First-principles data

compound	space group	system	method	remark	result
an O vacancy with added H near the interface of amorphous Al2O3 on amorphous In3GaZn2O8	-	0.4 Å into the amorphous Al2O3 from interface 2	TASK	one site in one model; one charge is only metastable; the passivant doesn't stay bonded at the defect; a nearby site is lower; a lower state of another sort isn't counted; includes a wider rearrangement of the stack; its depth differs with its charge; the same calculation in HSE06 missed its lab check	(+3/+2) charge transition level above the a-In₃GaZn₂O₈ VBM 2.51 eV
amorphous 1:2:1 indium-gallium-zinc oxide	-	Ga atom (bonded to 4 O; to 5 O without the defect; 3.61 Å from the defect) at interstitial H (charge -1; as H on metal; nearest metals Ga at 1.7 Å, Zn at 1.7 Å, Ga at 2.5 Å, Zn at 2.7 Å and Ga at 3.0 Å)	HSE06 on r2SCAN geometries	such values missed their lab check; a learned potential made the glass; usually not the lowest form at this charge; includes a lasting rearrangement of the glass	nuclear quadrupole coupling constant C_Q of ⁷¹Ga -15.9 MHz
MoOI adsorbed on Mo(110) with an O precoverage of 10.7 nm⁻²	-	supercell area of 1.12 nm²	rev-vdW-DF2	the layer rearranges into a higher form than its reference, and a lower one may exist; the layer has a lower arrangement that the search missed	net atoms-in-molecules (AIM) charge of the adsorbate -0.78 e; work function change upon adsorption, ΔΦ -0.46 eV; ω_max of the adsorbate (harmonic) 534 1/cm
O in place of one Ti atom 4.2 Å below the TiN(100) surface	-	O relaxes off the site	BEEF-vdW on rescaled rev-vdW-DF2 geometries	the same calculation in rev-vdW-DF2 missed its lab check on pure metals; run without spin, though it may be magnetic	reaction energy for substituting O for Ti, consuming H₂O(g) and releasing H₂(g) and Ti(s) 6.37 eV
β-Si₃N₄(0001) functionalized with NH₂ at 6.0/nm² and NH at 6.0/nm²	-	band of the antisymmetric N-H stretch of weakly hydrogen-bonded NH2 bonded to Si (2 modes per cell) at the reacting site before the step N-H* + SiMe3Cl → N-SiMe2Cl* + CH4, 1.5 nm² surface cell	DFT (PBEsol)	-	average length of the bonds undergoing the stretching vibration 1.023 Å
aqueous-phase scission of the indium–nitrogen bond in InCl₂(H₂O)-NH₂ (a molecular model for InN) by HCl	-	reactants plus 3 explicit H2O, preformed etchant complex conc. 1 M, incoming group attaches to the metal first	PBE0-D3(BJ)/SMD//B3LYP-D4	this method missed its lab check; the metal has fewer neighbors than in many solids, so may react far more easily than its film; the metal may hold too few waters; ωB97M-V's barriers on metals are below measured ones	Gibbs free energy barrier at 25 °C (largest rise from the reactants or any preceding minimum) 47.7 kJ mol⁻¹; log10 of the per-bond transition state theory rate in s⁻¹ at 25 °C with 1 M preformed etchant complex 4.4
CuS₂	Pnnm	-	RPBE	not checked against measurements	specific Sharvin conductance, (111) plane 0.591 ×10¹⁵ S/m²; orientation-averaged ballistic conductance per unit area 0.587 ×10¹⁵ S/m²
ScAl7N8	Cm	interstitial Ni, an ordered alloy	DD-RSH-CAM	a lower state may be missing; less sure for a partly filled d or f shell; this method missed its lab check	(2+/+) defect level above the top of the valence band 3.21 eV; (2+/+) defect level below the bottom of the conduction band 2.81 eV; (+/0) defect level above the top of the valence band 4.75 eV; donor ionization energy (+/0) 1.26 eV; acceptor ionization energy (0/-) 5.38 eV; (0/-) defect level below the bottom of the conduction band 0.63 eV
the aqueous cleavage of the Ge-H bond of Ge(GeH3)F2-H (a cluster model of germanium) by HF2⁻	-	3 further explicit waters, etchant at 1 mol/L, an alternative to the lowest path found, associative path	ωB97M-V/C-PCM//B3LYP-D4	this method missed its lab check; rough, as a constrained structure stands in for a saddle; ωB97M-V's barriers for Ge and SiGe are far above those from measured etch rates	Gibbs free energy barrier at 25 °C (largest rise from the reactants or any preceding minimum) 120.4 kJ mol⁻¹
Ni	Fm-3m	adsorbed atomic O on the (111) surface, unreconstructed, with the A step (close-packed, with a square microfacet), on the vicinal (557) surface with terraces 12.0 Å wide, one O per 7.3 Å of step, with O at the step, in an hcp hollow, bonded to 2 Ni of the step's edge and 1 Ni of the terrace	DFT (PBEsol)	-	height relative to the unrelaxed step edge 1.09 Å; lateral distance from the unrelaxed step edge (positive towards the lower terrace) -0.59 Å; shortest O-Ni interatomic distance 1.79 Å
gas-phase dissociative ionization e⁻ + ZrCl4(thf) → ZrCl4⁺ + THF + 2 e⁻	-	thf: tetrahydrofuran	PBE0-D3(BJ)//ωB97X-D3(BJ)	not checked against measurements	minimum energy thermochemically required for the reaction at 0 K 11.99 eV
surface step Ir(CH₂CHCH₂)* + H* → Ir* + CH₃CHCH₂* on the Ir(111) surface	-	-	harmonic transition-state theory on optB88-vdW//rev-vdW-DF2	the same calculation in rev-vdW-DF2 missed its lab check on barriers; the saddle is only one stage's, and another may be higher; DFT didn't follow the whole path	log₁₀(k1/s⁻¹), forward step, per site with θ = 1 for each adsorbed reactant, T = 200 °C -5.1; log₁₀(k1/s⁻¹), forward step, per site with θ = 1 for each adsorbed reactant, T = 300 °C -2.2; log₁₀(k1/s⁻¹), forward step, per site with θ = 1 for each adsorbed reactant, T = 400 °C -0.1; common logarithm of the rate constant of the back reaction in s⁻¹ per site, at 300 °C and unit coverages 6.8
4H-SiC	P63mc	interstitial Ni, 4H polytype, charge +1, spin 1/2, about Cs symmetry, nucleus: Si with 4 C at 1.85 to 2.00 Å and 1 Ni at 2.26 Å, 2.26 Å from the atom with the most spin	HSE06 hybrid DFT	the isotropic part lacks core polarization	²⁹Si principal hyperfine coupling constant (smallest in magnitude) 3.62 MHz; intermediate-magnitude principal value of the ²⁹Si hyperfine tensor 4.88 MHz; largest-magnitude principal value of the ²⁹Si hyperfine tensor -11.8 MHz
the gas-phase dissociative electron attachment e⁻ + Pt(MeCp)Me → Pt(MeCp) + CH3⁻	-	-	PBE0-D3(BJ)//ωB97X-D3(BJ)	not checked against measurements; a ground state's spin is unsure	minimum energy thermochemically required for the reaction at 0 K 2.82 eV
gas-phase reaction B(NMe2)2(OiPr) → B(NMe2)(OiPr) + NMe2	-	-	ωB97M-V//PBE0-D3(BJ)	not checked against measurements	bond dissociation enthalpy at 298 K 460.2 kJ mol⁻¹; reaction Gibbs energy, ΔrG, at T = 298 K and p = 1 bar 396 kJ mol⁻¹; reaction Gibbs energy, ΔrG, at T = 500 K and p = 1 bar 353 kJ mol⁻¹; reaction Gibbs energy, ΔrG, at T = 700 K and p = 1 bar 310 kJ mol⁻¹
baddeleyite-type HfO₂	-	missing O atom, charge -2, spin 1, on the O site with 4 Hf at a mean 2.20 Å, about C1 symmetry, nucleus: Hf with 7 O at 2.06 to 2.24 Å, 3.42 Å from the atom with the most spin	DD-PBE0 on HSE06 geometries	the ground state is unsure	local spin population from Voronoi analysis 0.022 electrons